Computed values

## an extra Na atom in amorphous La2O3, Fermi level at mid-gap
DD-PBE0 on r2SCAN geometries results
remark: not checked against measurements; a learned potential made the glass
q of the most stable charge state: 1 e

## GaN (P63mc), Sn on Ga's site at the threading edge (a-type) dislocation, Burgers vector 1/3⟨11-20⟩, line along [0001], glide plane (1-100), core structure: 5/7 ring, one defect per 10.4 Å of line
HSE06 on r2SCAN geometries results
remark: not checked against measurements
equilibrium charge state q at the dislocation core for E_F = E_VBM + 51% of E_g: 1 e
most stable charge state in the bulk with the Fermi level 51% of the way up the gap: 1 e
Fermi level above the bulk VBM at which the defect at the core changes between charge states +1 and 0: 2.21 eV
Fermi level above the bulk VBM at which the defect at the core changes between charge states 0 and -1: 2.23 eV

## sodium interstitial in amorphous ZrSiO4, Fermi level at the middle of the band gap
r2SCAN+rVV10 on r2SCAN geometries results
remark: not checked against measurements; a learned potential made the glass
q of the most stable charge state: 1 e

## silicon (Fd-3m), rhodium replacing silicon at the Shockley partial of 90° character, Burgers vector 1/6⟨112⟩, line along ⟨110⟩, glide plane (111), core structure: glide set, with the double-period reconstruction, one defect per 15.4 Å of line
HSE06 on r2SCAN geometries results
remark: not checked against measurements
equilibrium charge state q at the dislocation core for E_F = E_VBM + E_g/2: -1 e
most stable charge state in the bulk with the Fermi level at mid-gap: 1 e
Fermi level above the bulk VBM at which the defect at the core changes between charge states 0 and -1: 0.29 eV
charge transition level ε(+1/0) in the bulk, relative to the VBM: 0.59 eV
charge transition level ε(0/-1) in the bulk, relative to the VBM: 0.88 eV

## thallium interstitial in amorphous Si3N4, Fermi level at the middle of the band gap
DD-PBE0 on r2SCAN geometries results
remark: not checked against measurements; a learned potential made the glass; the guest binds to a flaw of the glass in some cells
q of the most stable charge state: 1 e